HSE06 gives NiRhLa2B2N2 (P-4m2) a bulk elastic modulus of 170 GPa.

r2SCAN gives WIn2Br6 (Fm-3m) an average volume per atom of 30.5 Å3/atom.